r2SCAN+rVV10 run on EtNH2 adsorbed on hydroxylated anatase TiO2(001), with 4.7 terminal OH per nm², molecular adsorption, coverage 0.78 nm⁻² (remark: not checked against measurements; the real surface's reconstruction is left out; at best metastable, as a reacted form is lower in r2SCAN+rVV10) finished: adsorbate binding energy E_b (more negative = stronger binding) = -1.13 eV
HSE06 run on 3C-silicon carbide (space group F-43m, No. 216), complex of an oxygen substitutional on carbon and an oxygen substitutional on carbon, ground-state configuration in each charge state (remark: not checked against measurements) finished: change in charged-state formation energy at E_F = VBM, q = +2, hydrostatic ΔV/V = -1.5% = 24 meV, change in charged-state formation energy at E_F = VBM, q = +2, hydrostatic ΔV/V = +1.5% = -28 meV, change in defect formation energy at -2% biaxial strain in the (001) plane, most favorable orientation, charge state +2, Fermi level at the VBM = -56 meV, change in defect formation energy at +2% biaxial strain in the (001) plane, most favorable orientation, charge state +2, Fermi level at the VBM = 118 meV, formation enthalpy change of the defect in charge state +2 with uniaxial loading along [110] to -1% strain, preferred orientation, Fermi energy at the valence-band edge = 32 meV, formation enthalpy change of the defect in charge state +2 with uniaxial loading along [110] to +1% strain, preferred orientation, Fermi energy at the valence-band edge = -113 meV
RPBE run on W (space group Im-3m), Fe on W's site finished: on-site magnetic moment of the Fe point defect, component along the net moment of the supercell = 2.38 μ_B
HSE06 at r2SCAN's lattice run on silicon (Si), complex of a substitutional nitrogen atom and oxygen at an interstitial site, charge 0, C1 symmetry, local vibrational mode: the 3rd highest of 4 finished: ω_harm (64-site cell, 1 k-point) = 688 cm-1
r2SCAN run on amorphous ternary oxide containing indium and zinc in a mole ratio of 1 to 3, Zn atom (bonded to 3 O; to 4 O without the defect; 2.89 Å from the defect) at an O vacancy holding one H (charge -1; as H on metal; the missing O was bonded to 1 In and 3 Zn; nearest metals Zn at 1.5 Å, Zn at 1.7 Å, Zn at 1.8 Å, Zn at 2.6 Å and Zn at 2.9 Å) (remark: not checked against measurements; a learned potential made the glass; metals trap two of the electrons, and in HSE06 such forms are almost never as stable as charge +1; without the cell's charged background, about 0.2 eV higher per unit of positive charge; with the core hole its sign may differ) finished: initial-state Zn 1s core-level binding energy shift relative to the Zn average in the defect-free film = 0.60 eV, initial-state zinc 1s core-electron binding energy minus that of the same atom without the defect = 0.35 eV
HSE06 on r2SCAN geometries run on amorphous ternary oxide containing indium and zinc in a mole ratio of 1 to 1, Zn atom (bonded to 4 O at 1.90 to 2.01 Å), sample 3, generated by quenching, no defect introduced (remark: such values missed their lab check; a learned potential made the glass) finished: ⁶⁷Zn quadrupolar coupling constant C_Q = -16.8 MHz
PBEsol ΔSCF on r2SCAN+rVV10 geometries run on clean (10-10) surface of GaN, surface Ga atom (bonded to 3 N, and to Cl of the adsorbate; 0.1 Å below the adsorbate-free surface's top heavy atom) beside reacted SiH2Cl2 (split into ClH2Si (on Ga and N) and Cl (on Ga)), adsorbed at an areal density of 1.01/nm² (remark: its lab check passed, but had no case like this; its calibration, in a metal, may not carry over; other products may be lower) finished: Ga 2p3/2 core-level binding energy (CLBE, from the surface's pre-adsorption vacuum level, aligned to one measured peak) = 1121.91 eV
HSE06 run on O vacancy near the interface of m-HfO2(001) on a-SiO2, m-HfO2, 1.7 Å from interface 2, 3×Hf coordination (remark: one site in one model; not converged with the cell's size; this method missed its lab check) finished: effective correlation energy U_eff at charge state +1 = 0.02 eV
ωB97X-D3(BJ) run on gaseous Fe(CO)4(CNMe)⁻, doublet, in loosely held pieces, anion of: tetracarbonyl(methyl isocyanide)iron finished: distance between the closest pair of iron and carbon atoms = 1.770 Å
transition-state theory on optB88-vdW//r2SCAN+rVV10 run on amorphous HfO2 with 6.7 OH per nm², reaction O-H* + SiMe2(nBu)(NMe2) → O-SiMe2(nBu)* + HNMe2 (SiMe2(nBu)(NMe2) = butyl(dimethylamino)dimethylsilane), 1.19 nm² cell, gas at 10 Pa (remark: r2SCAN+rVV10 missed its lab check on sticking probabilities; crowded by its periodic images; one patch of a glass that a learned potential made) finished: log10(r_net / s⁻¹) per site at 150 °C, competing reactions neglected = -0.8, log10(r_net / s⁻¹) per site at 250 °C, competing reactions neglected = -1.1, log10(r_net / s⁻¹) per site at 350 °C, competing reactions neglected = -1.7, log10(r_net / s⁻¹) per site at 450 °C, competing reactions neglected = -2.0
HSE06 on r2SCAN geometries run on amorphous InGaZnO4, O atom (bonded to 1 In and 2 Ga; to 2 In and 2 Ga without the defect; 2.82 Å from the defect) at an O vacancy holding one H (charge -1; as H on metal; the missing O was bonded to 3 In and 1 Zn; nearest metals Zn at 1.6 Å, In at 2.0 Å, In at 2.3 Å, In at 2.5 Å and Ga at 3.6 Å) (remark: such values missed their lab check; a learned potential made the glass; metals trap two of the electrons, and in HSE06 such forms are almost never as stable as charge +1) finished: C_Q(¹⁷O) = -3.57 MHz
r2SCAN run on amorphous In-Ga-Zn oxide (In:Ga:Zn = 5:1:3), O atom (bonded to 1 In, 1 Ga and 2 Zn; 3.09 Å from the defect) at an O vacancy (charge 0; the missing O was bonded to 1 Ga and 2 Zn; nearest metals Ga at 1.6 Å, Zn at 1.7 Å, Zn at 1.7 Å, Zn at 3.0 Å and Zn at 3.2 Å) (remark: such values missed their lab check; a learned potential made the glass) finished: C_Q(¹⁷O) = 2.71 MHz, electric field gradient asymmetry parameter = 0.52
r2SCAN+rVV10//rev-vdW-DF2 run on reaction Hf(HN(CH3)2)N* → HfN* + HN(CH3)2* on Hf/N-terminated HfN(100) (remark: this method puts whole depositions too far uphill; the program warned about an electronic state) finished: reaction energy with each species adsorbed separately = 0.10 eV
B2GP-PLYP-D3(BJ)//ωB97X-D3(BJ) run on the gas-phase dissociative ionization e⁻ + AlMe3(PMe3) → AlMe2(PMe3) + CH3⁺ + 2 e⁻ (remark: not checked against measurements) finished: thermochemical threshold at 0 K = 13.28 eV
PBEsol on HSE06 geometries run on zinc-blende SiGe (space group F-43m, No. 216), copper substitutional on silicon, an ordered alloy, charge 0, spin 1/2, about Cs symmetry, nucleus: Ge with 4 Si at 2.40 to 2.41 Å, 3.95 Å from the atom with the most spin (remark: not the lowest state that a search found; not HSE06's ground state; probably depends on the cell's size; a mean over unlike nuclei or directions; sensitive to the k-mesh) finished: site spin magnetisation (Voronoi-cell integration) = 0.026 electrons
rev-vdW-DF2 run on reaction NH* + O* → OH* + N* on Mo(110) finished: r(N···H) of the scissile bond in the transition structure = 1.40 Å, H···O distance in the TS geometry (bond making) = 1.22 Å, ν‡ (magnitude of the imaginary frequency, fixed slab) = 1521 cm-1, net Bader charge of the adsorbate at the transition state = -1.88 e, ZPE correction to the forward barrier = -0.12 eV